DFT results

| formula | space group | theory | result |
|---|---|---|---|
| PdPtGe | P63mc | PET-OMAD-S (machine-learned potential) | shear modulus (VRH average) 51.56 GPa; E_Hill 140.2 GPa; elastic stiffness constant C11 273.6 GPa; elastic stiffness constant C12 176.9 GPa; elastic stiffness constant C13 130.9 GPa; elastic stiffness constant C33 164.1 GPa |
| RuCoNi | I4mm | MACE-MPA-0 (machine-learned potential) | shear modulus (VRH average) 120.9 GPa; E_Hill 308.0 GPa; elastic stiffness constant C11 387.8 GPa; elastic stiffness constant C12 123.4 GPa; elastic stiffness constant C13 170.2 GPa; elastic stiffness constant C33 340.3 GPa |
| K3H2F | Immm | PBEsol | shear modulus (VRH average) 13.21 GPa; E_Hill 32.28 GPa; ν_VRH 0.222; longitudinal sound velocity vl (polycrystalline) 4.458 km/s; polycrystalline transverse sound velocity 2.666 km/s; θD from the mean sound velocity 320.4 K |
| L12 HfIr3 | - | PBEsol | shear modulus (VRH average) 167.5 GPa; E_Hill 425.0 GPa; elastic stiffness constant C11 447.0 GPa; elastic stiffness constant C12 236.2 GPa; elastic stiffness constant C44 228.5 GPa; ν_VRH 0.269 |
| MgLaZn | P-62m | MACE-MPA-0 (machine-learned potential) | shear modulus (VRH average) 22.71 GPa; E_Hill 58.03 GPa; elastic stiffness constant C11 62.61 GPa; elastic stiffness constant C12 24.65 GPa; elastic stiffness constant C13 37.54 GPa; elastic stiffness constant C33 73.22 GPa |
| InAlGaN3 | Pmn21 | PET-MAD-S 1.6+D3(BJ) (machine-learned potential) | shear modulus (VRH average) 94.00 GPa; E_Hill 240.1 GPa; max. Γ phonon freq. (computed cell) 765.9 1/cm; formation energy referenced to the Pmn21 phases of InGa2N3 and InAl2N3 -6.776 meV/atom; ν_VRH 0.277; HV (empirical estimate) 14.19 GPa |
| Ba2SrGa | P4/mmm | PET-OMAD-S (machine-learned potential) | shear modulus (VRH average) 10.55 GPa; E_Hill 25.39 GPa; elastic stiffness constant C11 33.01 GPa; elastic stiffness constant C12 6.72 GPa; elastic stiffness constant C13 8.77 GPa; elastic stiffness constant C33 17.93 GPa |
| TiCu5Au4 | C2/m | EAM (force field) | shear modulus (VRH average) 28.32 GPa; E_Hill 78.30 GPa; max. Γ phonon freq. (computed cell) 251.0 1/cm; formation energy referenced to the C2/m phases of TiAu9 and TiCu9 -112.6 meV/atom; ν_VRH 0.383; longitudinal sound velocity vl (polycrystalline) 3.355 km/s |
| V12Ge3As | Fm-3 | PET-OMat-S (machine-learned potential) | shear modulus (VRH average) 59.05 GPa; E_Hill 157.7 GPa; max. Γ phonon freq. (computed cell) 257.6 1/cm; formation energy referenced to the Pm-3n phases of V3Ge and V3As -4.462 meV/atom; ν_VRH 0.336; longitudinal sound velocity vl (polycrystalline) 5.852 km/s |
| Cu8Pt3 | C2/m | PET-OMat-S (machine-learned potential) | shear modulus (VRH average) 52.01 GPa; E_Hill 141.6 GPa; max. Γ phonon freq. (computed cell) 219.9 1/cm; ν_VRH 0.361; longitudinal sound velocity vl (polycrystalline) 4.333 km/s; polycrystalline transverse sound velocity 2.021 km/s |
| Y3PbGeSi2 | P-1 | PET-OMAD-S (machine-learned potential) | shear modulus (VRH average) 30.61 GPa; E_Hill 80.76 GPa; max. Γ phonon freq. (computed cell) 401.1 1/cm; ν_VRH 0.319; longitudinal sound velocity vl (polycrystalline) 4.242 km/s; polycrystalline transverse sound velocity 2.186 km/s |
| Br4ICl3 | Imm2 | r2SCAN+D3(BJ) | shear modulus (VRH average) 5.77 GPa; E_Hill 14.79 GPa; formation energy referenced to the Cmcm phases of BrCl and BrI -17.46 meV/atom; ν_VRH 0.281 |
| La2Ir2AlGa2 | Cm | PET-OMAD-S (machine-learned potential) | shear modulus (VRH average) 33.16 GPa; E_Hill 89.75 GPa; max. Γ phonon freq. (computed cell) 301.4 1/cm; formation energy referenced to the C2/m phases of La2Ir2Al3 and La2Ir2Ga3 1.015 meV/atom; ν_VRH 0.353; longitudinal sound velocity vl (polycrystalline) 3.875 km/s |
| CaHe2ZrF6 | Fm-3m | PBEsol | shear modulus (VRH average) 24.26 GPa; E_Hill 64.06 GPa; elastic stiffness constant C11 153.3 GPa; elastic stiffness constant C12 12.33 GPa; elastic stiffness constant C44 9.55 GPa |
| EuHBr | P4/nmm | r2SCAN | shear modulus (VRH average) 23.77 GPa; E_Hill 58.95 GPa; elastic stiffness constant C11 76.64 GPa; elastic stiffness constant C12 24.35 GPa |
| Mg2Zn2Se3Te | Cm | MACE-MPA-0 (machine-learned potential) | shear modulus (VRH average) 19.28 GPa; E_Hill 50.84 GPa; ν_VRH 0.319; longitudinal sound velocity vl (polycrystalline) 4.159 km/s; polycrystalline transverse sound velocity 2.147 km/s; θD from the mean sound velocity 238.6 K |
| Ca6S5 | C2/m | PBEsol | shear modulus (VRH average) 35.60 GPa; E_Hill 86.94 GPa; ν_VRH 0.221; longitudinal sound velocity vl (polycrystalline) 6.302 km/s; polycrystalline transverse sound velocity 3.771 km/s; θD from the mean sound velocity 429.7 K |
| Ta5AlSi2 | I4/mcm | PET-OMAD-S (machine-learned potential) | shear modulus (VRH average) 113.1 GPa; E_Hill 283.3 GPa; elastic stiffness constant C11 358.6 GPa; elastic stiffness constant C12 103.1 GPa; elastic stiffness constant C13 119.7 GPa; elastic stiffness constant C33 317.5 GPa |
| Mg3CdCu6Ga2 | P3m1 | SevenNet-l3i5 (machine-learned potential) | shear modulus (VRH average) 26.30 GPa; E_Hill 72.17 GPa; max. Γ phonon freq. (computed cell) 274.5 1/cm; formation energy referenced to the P63/mmc phases of Mg2Cu3Ga and Cd2Cu3Ga -5.648 meV/atom; ν_VRH 0.372; longitudinal sound velocity vl (polycrystalline) 4.460 km/s |
| Pd7Al3 | C2/m | MEAM (force field) | shear modulus (VRH average) 55.50 GPa; E_Hill 150.2 GPa; ν_VRH 0.353; longitudinal sound velocity vl (polycrystalline) 4.963 km/s; polycrystalline transverse sound velocity 2.362 km/s; θD from the mean sound velocity 329.9 K |
| SrCo2Ga2 | I4/mmm | SevenNet-0 (machine-learned potential) | shear modulus (VRH average) 23.80 GPa; E_Hill 64.59 GPa; elastic stiffness constant C11 109.0 GPa; elastic stiffness constant C12 48.30 GPa; elastic stiffness constant C13 64.35 GPa; elastic stiffness constant C33 107.9 GPa |
| Ir8In | I4/mmm | MACE-MPA-0 (machine-learned potential) | shear modulus (VRH average) 146.2 GPa; E_Hill 382.3 GPa; elastic stiffness constant C11 517.6 GPa; elastic stiffness constant C12 210.6 GPa; elastic stiffness constant C13 251.7 GPa; elastic stiffness constant C33 515.9 GPa |
| B10N8AsP | C222 | PET-OMat-S (machine-learned potential) | shear modulus (VRH average) 225.8 GPa; E_Hill 535.8 GPa; max. Γ phonon freq. (computed cell) 1115 1/cm; formation energy referenced to the I-4m2 phases of B5N4P and B5N4As 0.687 meV/atom; ν_VRH 0.186; HV (empirical estimate) 34.10 GPa |
| Mg2PbMnO6 | R3 | PET-OMat-S+D3(BJ) (machine-learned potential) | shear modulus (VRH average) 81.60 GPa; E_Hill 207.1 GPa; elastic stiffness constant C11 268.5 GPa; elastic stiffness constant C12 104.3 GPa; elastic stiffness constant C13 92.24 GPa; elastic stiffness constant C33 233.1 GPa |
| Cs2MgBr4 | I4/mmm | PBEsol | shear modulus (VRH average) 7.55 GPa; E_Hill 19.78 GPa; elastic stiffness constant C11 33.72 GPa; elastic stiffness constant C12 8.47 GPa; elastic stiffness constant C13 9.63 GPa; elastic stiffness constant C33 32.83 GPa |
| Ba2AuAs | Fm-3m | r2SCAN | shear modulus (VRH average) 22.39 GPa; E_Hill 56.40 GPa; ν_VRH 0.259; longitudinal sound velocity vl (polycrystalline) 3.107 km/s; polycrystalline transverse sound velocity 1.771 km/s; θD from the mean sound velocity 185.0 K |
| InAl4As3Sb2 | Imm2 | PET-OMAD-S (machine-learned potential) | shear modulus (VRH average) 29.02 GPa; E_Hill 74.29 GPa; ν_VRH 0.280; HV (empirical estimate) 4.382 GPa; longitudinal sound velocity vl (polycrystalline) 4.667 km/s; polycrystalline transverse sound velocity 2.580 km/s |
| Ge5Si7 | Pmm2 | PBEsol | shear modulus (VRH average) 57.52 GPa; E_Hill 140.3 GPa; ν_VRH 0.220; HV (empirical estimate) 8.685 GPa |
| normal spinel Mg2SnO4 | Fd-3m | MACE-MPA-0 (machine-learned potential) | shear modulus (VRH average) 67.78 GPa; E_Hill 176.4 GPa; elastic stiffness constant C11 204.3 GPa; elastic stiffness constant C12 119.6 GPa; elastic stiffness constant C44 92.94 GPa; ν_VRH 0.301 |
| BaPbTaNbO6 | I4/mmm | MACE-MPA-0 (machine-learned potential) | shear modulus (VRH average) 58.99 GPa; E_Hill 158.2 GPa; max. Γ phonon freq. (computed cell) 607.0 1/cm; formation energy referenced to the P4/mmm phases of BaPbTa2O6 and BaPbNb2O6 -7.661 meV/atom; ν_VRH 0.341; longitudinal sound velocity vl (polycrystalline) 5.391 km/s |
| Hf3TiS8 | R-3m | PET-OMat-S+D3(BJ) (machine-learned potential) | shear modulus (VRH average) 21.26 GPa; E_Hill 54.24 GPa; elastic stiffness constant C11 139.1 GPa; elastic stiffness constant C12 34.56 GPa; elastic stiffness constant C13 11.80 GPa; elastic stiffness constant C33 40.01 GPa |
| InGa4AsSb4 | Imm2 | PET-MAD-S 1.6 (machine-learned potential) | shear modulus (VRH average) 29.45 GPa; E_Hill 73.75 GPa; ν_VRH 0.252; HV (empirical estimate) 4.448 GPa; longitudinal sound velocity vl (polycrystalline) 4.011 km/s; polycrystalline transverse sound velocity 2.310 km/s |